Q: What does a learned potential, on a structure that the potential relaxed and DFT didn't give for Sr3Al2O6 (tristrontium aluminate) [C2/c, No. 15]?
A: The volume of the MLFF-optimized structure without DFT optimization is 14.10 Å³/atom, the E_f (MLIP energy and geometry, not DFT-relaxed) is -3.295 eV per atom and the MLP-predicted formation energy with respect to competing phases for a structure relaxed by the MLP only, without DFT is 48 meV/atom.
When Sr3Al2O6 (Pa-3) is measured, the formation enthalpy is -3544.7 kJ/mol (298 K).

Task: estimate the a learned potential, on a structure that the potential relaxed and DFT didn't result for Ho3NTe3 [Pnma, No. 62].
Answer: volume of the MLFF-optimized structure without DFT optimization 27.90 Å³/atom, E_f (MLIP energy and geometry, not DFT-relaxed) -1.676 eV per atom and MLP-predicted formation energy with respect to competing phases for a structure relaxed by the MLP only, without DFT 44 meV/atom